Simulation summary

Pb2CdHgSe4 [P3m1] by GLLB-SC -> calculated E_g^dir 1.151 eV